chlorine-terminated silicon (111) with one chlorine atom on every surface atom, band of the Si-Cl stretch of Cl bonded to Si (one mode per cell), 1.2 nm² supercell by r2SCAN+rVV10 -> harmonic frequency 582 1/cm
loss of one H atom from adsorbed CCHCH$_{2}$CHCCHCH$_{2}$CO to the Pt(111) surface, leaving CCHCH$_{2}$CHCCHCHCO* and H* by r2SCAN+rVV10//rev-vdW-DF2 (remark: not checked against measurements) -> reaction energy relative to isolated adsorbed species, without coadsorbate interactions -0.28 eV
amorphous oxide with a metal composition of In:Ga:Zn = 3:2:1, O atom (neighbours Ga at 1.91 Å (which has 4 O), Ga at 2.02 Å (6 O), In at 2.16 Å (4 O), In at 2.29 Å (6 O); 2.45 Å from the defect) at interstitial H (charge -1; as H on metal; nearest metals Ga at 1.7 Å, In at 2.1 Å, In at 2.1 Å, In at 2.9 Å and Ga at 3.2 Å) by r²SCAN (remark: not checked against measurements; a learned potential made the glass; usually not the lowest form at this charge; without the cell's charged background, about 0.2 eV higher per unit of positive charge; with the core hole its sign may differ) -> initial-state O 1s core-level binding energy shift relative to the O average in the defect-free film 0.14 eV, O 1s BE shift (initial state only, same atom, defective minus pristine) -0.40 eV
amorphous-phase GeS$_{2}$, one triplet O2 molecule, at one cell's bottleneck, in a ring of 9 Ge and 9 S atoms, centred 2.48 Å from the nearest atom of the undisturbed glass, closest contact O to S 3.00 Å by transition-state theory on r2SCAN+rVV10 (remark: not checked against measurements; a learned potential made the glass; the search can miss sites where the gas takes an electron or reacts; the top is approximate, as no saddle converged; uncertain by an order of magnitude or more; a real film may be far more permeable) -> log10 of that cell's dilute-gas permeability in mol/(m s Pa) at 25 °C -17.1, log10 of that cell's dilute-gas permeability in mol/(m s Pa) at 200 °C -16.0, log10 of that cell's dilute-gas permeability in mol/(m s Pa) at 400 °C -15.4
Cl-terminated α-cristobalite SiO$_{2}$(101) (4.9 Cl/nm²), C atom (in CH3AlCl; bonded to 3 H and Al) of reacted AlMe2Cl (split into CH3AlCl2 (with Cl from the slab, on Cl) and CH3 (on Si)), θ = 0.61 nm⁻² by r2SCAN on r2SCAN+rVV10 geometries (remark: other products may be lower) -> ground-state partial charge on C from Bader analysis -0.72 e, Bader atomic charge q(C) in the core-hole final state, hole charge counted -1.40 e, adsorbate's uptake of Bader electrons in response to core ionisation (overstates the charge transfer) 0.12
Si0.5Ge0.5(100)-(2×1), with one Cl on each dimer atom, etch step (*Ge)2SiCl2 + Cl(g) → (*Ge)SiCl3 + *Ge• (Cl• breaking the Si-Ge back bond, from the Si side; once the site has reacted with 1 Cl2), at a site where one Si atom starts bonded to Cl at 2.03, Cl at 2.09, Ge at 2.37, Ge at 2.43 Å, 1.22 nm² cell by HSE06-D3(BJ)//r2SCAN+rVV10 (remark: this method missed its lab check on barriers; a higher saddle may lie on the way; includes the strain of a crowded layer; one random arrangement of the alloy; semilocal DFT tends to lower or remove radicals' barriers; the path was followed in a higher electronic state; the saddle covers only a later part of the step; the saddle may be that of another motion; without the halogen atom's spin-orbit coupling) -> E$_{TS}$ − E$_{separated}$ reactants -0.28 eV
Ta substituting for Al at the Σ5 (310)[001] symmetric tilt grain boundary in L1_2-Al$_{3}$Sc, Al substitutional site, 0.9 Å off the boundary plane, 1 solute/1.06 nm² by r²SCAN (remark: not checked against measurements) -> segregation energy relative to a substitutional site in bulk Al$_{3}$Sc (negative = favorable segregation) -1.51 eV
gas-phase dissociation LaCl2(OtBu) → LaCl(OtBu) + Cl by ωB97M-V//ωB97X-D3(BJ) (remark: not checked against measurements) -> ΔE$_{diss}$(0 K) 5.39 eV